Calculated properties

BEEF-vdW + harmonic transition-state theory on rescaled rev-vdW-DF2 geometries and vibrations gives H diffusion into the Rh(111) surface (the most weakly bound atom of an adsorbed layer of 14.2 H atoms/nm² (8 per cell), with the others left on the surface, from its most stable site up to 2.15 Å deep to that 2.15 to 4.3 Å deep, no tunneling) (remark: not checked against measurements) a log10 of the rate constant in s⁻¹ (200 °C) of 7.2, a log10 of the rate constant in s⁻¹ (300 °C) of 8.2 and a log10 of the rate constant in s⁻¹ (400 °C) of 8.9.